Computed values

* V_N near the Si4O5N2/Si(001) interface, distance to interface 1 = 1.7 Å, in a-Si4O5N2, Si coordination number 3: DFT (r2SCAN) (remark: one site in one model; one charge is only metastable; a lower state of another sort isn't counted; the same calculation in HSE06 missed its lab check) transition level above valence band of Si (+1/0) 0.88 eV
* H_i in the interfacial region of HfO2 on Si(001), 0.6 Å into the Si from interface 1, the upper (001) face of Si against HfO2, bonded to 1 O at charge +1, bonded to 1 Hf + 1 Si at charge -1: DFT (r2SCAN) (remark: one site in one model; one charge is only metastable; its depth differs with its charge; the same calculation in HSE06 missed its lab check) transition level above valence band of Si (+1/0) 1.83 eV, transition level above valence band of Si (+1/-1) 1.04 eV
* O vacancy with added H near the Al2O3/Si(001) interface, 0.2 Å into the amorphous Al2O3 from interface 1, the upper (001) face of Si against Al2O3: hybrid DFT (HSE06) (remark: one site in one model; a metastable level; this method missed its lab check) transition level above valence band of Si (+1/0) 1.07 eV
* interstitial H near the interface of Hf0.5Zr0.5O2/SiO2 on Si(001), 0.3 Å into the amorphous SiO2 from interface 4, the lower (001) face of Si against SiO2, bonded to 1 O at charge +1, bonded to 1 Si at charge -1: hybrid DFT (HSE06) (remark: one site in one model; one charge is only metastable; its depth differs with its charge; this method missed its lab check) transition level above valence band of Si (0/-1) -0.27 eV, transition level below conduction band of Si (0/-1) 1.40 eV, transition level above valence band of amorphous Hf0.5Zr0.5O2 (0/-1) 3.02 eV, transition level below conduction band of amorphous Hf0.5Zr0.5O2 (0/-1) 2.29 eV, transition level above valence band of amorphous SiO2 (0/-1) 3.51 eV, transition level below conduction band of amorphous SiO2 (0/-1) 3.96 eV